Calculated properties

an adatom of Au on free-standing monolayer 2H-WTe2 by dielectric-dependent range-separated hybrid r2SCAN (remark: such values missed their lab check) → (1+/0) defect level above the top of the valence band 0.32 eV, (1+/0) defect level below the bottom of the conduction band 1.58 eV, vacuum-referenced (+1/0) charge transition level -4.88 eV, (0/1−) defect level above the top of the valence band 1.38 eV, (0/1−) defect level below the bottom of the conduction band 0.52 eV, vacuum-referenced (0/-1) charge transition level -3.82 eV
Ge_P in free-standing monolayer phosphorene by DFT-HSE06 (remark: depends on the cell's size; such values missed their lab check) → (1+/0) defect level above the top of the valence band -0.26 eV, (1+/0) defect level below the bottom of the conduction band 1.86 eV, vacuum-referenced (+1/0) charge transition level -5.72 eV
B_Se in free-standing monolayer InSe by dielectric-dependent range-separated hybrid r2SCAN (remark: the defect holds the carrier little better than the perfect sheet does; such values missed their lab check) → (2+/1+) defect level above the top of the valence band 0.02 eV, (2+/1+) defect level below the bottom of the conduction band 3.16 eV, vacuum-referenced (+2/+1) charge transition level -6.92 eV
In3AlAs4 [P-43m], interstitial Mo, an ordered alloy by DFT-HSE06 (remark: a lower state may be missing; spin-orbit coupling matters here, and is left out; less sure for a partly filled d or f shell; this method missed its lab check) → (2+/1+) defect level above the top of the valence band 0.46 eV, (2+/1+) defect level below the bottom of the conduction band 0.57 eV
Si2N2O [Cmc21], Cr on Si's site, in its lowest form at each charge by DFT-HSE06 (remark: not checked against measurements) → (0/1−) defect level above the top of the valence band 3.29 eV, pressure dependence of the (0/-1) level above EV, d(ET − EV)/dP 33 meV/GPa, pressure dependence of the (0/-1) level depth below EC, d(EC − ET)/dP 24 meV/GPa
vacancy of Se beside a vacancy of Se across the layer in free-standing monolayer SnSe (puckered) by rev-vdW-DF2 (remark: an unsure charge correction; such values missed their lab check) → (2+/0) defect level above the top of the valence band 0.18 eV, (2+/0) defect level below the bottom of the conduction band 0.83 eV, vacuum-referenced (+2/0) charge transition level -4.35 eV
β-Si3N4 [P63/m], Ge on Si's site next to a vacancy of N, on the N site with 3 Si neighbours at a mean 1.73 Å, net spin 1 μB at charge 0 and 0 μB at charge -1, in a metastable form at charge -1 by DD-r2SCAN → (0/1−) defect level above the top of the valence band 3.64 eV, (0/1−) defect level below the bottom of the conduction band 3.31 eV
cubic yttrium(III) oxide [Ia-3], silicon substitutional on oxygen by G₀W₀@r2SCAN + r2SCAN relaxation energies (remark: an unsure finite-size correction; a charge may not be stable; the host's gap may be too narrow; not converged with the cell's size; not checked against measurements) → (6+/5+) defect level above the top of the valence band 2.26 eV
Ti substituting for B in free-standing single-layer h-BN by DFT-HSE06 (remark: such values missed their lab check) → (1+/0) defect level above the top of the valence band 1.50 eV, vacuum-referenced (+1/0) charge transition level -5.07 eV, (0/1−) defect level above the top of the valence band 5.01 eV, vacuum-referenced (0/-1) charge transition level -1.55 eV
monoclinic hafnium dioxide [P21/c], mercury substitutional on hafnium, net spin 0 μB at charge +2 and 1 μB at charge +1 by DFT-HSE06 → (2+/1+) defect level above the top of the valence band 0.91 eV, (2+/1+) defect level below the bottom of the conduction band 4.81 eV
quartz (silicon(IV) oxide) [P3221], fluorine substitutional on oxygen, net spin 0 μB at charge +1 and 1 μB at charge 0 by DFT-r2SCAN (remark: one charge is never the lowest (negative U); this method missed its lab check) → (1+/0) defect level above the top of the valence band 4.54 eV, (1+/0) defect level below the bottom of the conduction band 2.07 eV
monoclinic ZrO2 [P21/c], W on Zr's site by DD-RSH-CAM (remark: spin-orbit coupling matters here, and is left out; less sure for a partly filled d or f shell) → (2+/1+) defect level above the top of the valence band 3.47 eV, (2+/1+) defect level below the bottom of the conduction band 2.82 eV, (1+/0) defect level above the top of the valence band 4.03 eV, (1+/0) defect level below the bottom of the conduction band 2.26 eV, (0/1−) defect level above the top of the valence band 5.90 eV, (0/1−) defect level below the bottom of the conduction band 0.39 eV
alpha-Al2O3 [R-3c], Ru on Al's site by DD-RSH-CAM (remark: not converged with the cell's size; less sure for a partly filled d or f shell; a charge may not be stable; the carriers may be the host's own; the host's gap may be too wide) → (3+/2+) defect level above the top of the valence band 0.24 eV, (3+/2+) defect level below the bottom of the conduction band 9.74 eV
Hf_Mo-V_Te defect pair in a free-standing 2H-MoTe2 monolayer by DFT-HSE06 (remark: such values missed their lab check) → (1+/0) defect level above the top of the valence band 0.25 eV, (1+/0) defect level below the bottom of the conduction band 1.32 eV, vacuum-referenced (+1/0) charge transition level -4.97 eV, (0/1−) defect level above the top of the valence band 0.63 eV, (0/1−) defect level below the bottom of the conduction band 0.94 eV, vacuum-referenced (0/-1) charge transition level -4.59 eV
Hf_W-V_Se defect pair in a free-standing 2H-WSe2 monolayer by dielectric-dependent range-separated hybrid r2SCAN (remark: such values missed their lab check) → (1+/0) defect level above the top of the valence band 0.13 eV, (1+/0) defect level below the bottom of the conduction band 2.45 eV, vacuum-referenced (+1/0) charge transition level -5.64 eV, (0/1−) defect level above the top of the valence band 0.92 eV, (0/1−) defect level below the bottom of the conduction band 1.66 eV, vacuum-referenced (0/-1) charge transition level -4.85 eV
luzonite Ga0.75Al0.25As, zinc substitutional on aluminum, an ordered alloy by r2SCAN with HSE06 band edges + a hydrogenic model with r2SCAN's band mass (remark: this method missed its lab check) → (0/1−) defect level above the top of the valence band 0.04 eV, (0/1−) defect level below the bottom of the conduction band 1.63 eV
zinc-blende SiGe [F-43m], Ir on Si's site, an ordered alloy, in its lowest form at each charge by DFT-HSE06 (remark: the same atoms are lower as another defect; the spin is unsure; not checked against measurements) → (0/1−) defect level above the top of the valence band 0.84 eV, pressure dependence of the (0/-1) level above EV, d(ET − EV)/dP -4 meV/GPa, pressure dependence of the (0/-1) level depth below EC, d(EC − ET)/dP -13 meV/GPa
2H-molybdenum(IV) selenide, arsenic substitutional on molybdenum by DFT-HSE06 (remark: this method missed its lab check) → (0/1−) defect level above the top of the valence band 0.59 eV, (0/1−) defect level below the bottom of the conduction band 0.82 eV
w-aluminium nitride, vacancy-hydrogen pair (V_Al–H_i), in its lowest form at each charge by DFT-HSE06 (remark: the spin is unsure; not checked against measurements) → (0/1−) defect level above the top of the valence band 1.87 eV, pressure dependence of the (0/-1) level above EV, d(ET − EV)/dP -4 meV/GPa, pressure dependence of the (0/-1) level depth below EC, d(EC − ET)/dP 47 meV/GPa
cubic dysprosium(III) oxide [Ia-3], calcium substitutional on dysprosium, on the 8a site with 6 O neighbours at a mean 2.28 Å by DFT-HSE06 (remark: a lower state may be missing; a charge may not be stable; the carriers may be the host's own; the host's gap may be too narrow; not checked against measurements; 4f levels left out) → (1+/0) defect level above the top of the valence band 0.50 eV, (1+/0) defect level below the bottom of the conduction band 4.98 eV
zinc-blende gallium monoarsenide, carbon interstitial by DD-RSH-CAM (remark: a lower state may be missing; spin-orbit coupling matters here, and is left out; this method missed its lab check) → (1+/0) defect level above the top of the valence band 0.59 eV, (1+/0) defect level below the bottom of the conduction band 0.98 eV, (0/1−) defect level above the top of the valence band 1.07 eV, (0/1−) defect level below the bottom of the conduction band 0.50 eV
In_W defect in a free-standing 2H-WS2 monolayer by DFT-HSE06 (remark: such values missed their lab check) → (1+/0) defect level above the top of the valence band 0.18 eV, (1+/0) defect level below the bottom of the conduction band 2.19 eV, vacuum-referenced (+1/0) charge transition level -5.94 eV, (0/1−) defect level above the top of the valence band 1.34 eV, (0/1−) defect level below the bottom of the conduction band 1.02 eV, vacuum-referenced (0/-1) charge transition level -4.77 eV
fluorite calcium difluoride, calcium vacancy, in its lowest form at each charge by HSEsol (remark: not checked against measurements) → (1−/2−) defect level above the top of the valence band 1.83 eV, pressure dependence of the (-1/-2) level above EV, d(ET − EV)/dP 44 meV/GPa, pressure dependence of the (-1/-2) level depth below EC, d(EC − ET)/dP 25 meV/GPa
cristobalite-like germanium(IV) selenide [I-42d], bromine substitutional on selenium by r2SCAN+rVV10 with HSE06 band edges (remark: this method missed its lab check) → (1+/1−) defect level above the top of the valence band 1.35 eV, (1+/1−) defect level below the bottom of the conduction band 1.02 eV